Formula, System, Functional, d_avg(Cr–C) [Å], Shortest non-bonded C...H distance between molecules [Å], Shortest non-bonded O...H distance between molecules [Å], Smallest intermolecular H–H separation [Å], Shortest non-bonded Cr...C distance between molecules [Å]
solid Cr(C13H16)(CO)3 (C13H16 has SMILES C1=CC(Cc2ccccc2)CCC1), "crystalline molecular solid, P21/c symmetry, primitive-cell Z = 4", rev-vdW-DF2, 2.091, 2.56, 2.37, 2.11, 4.30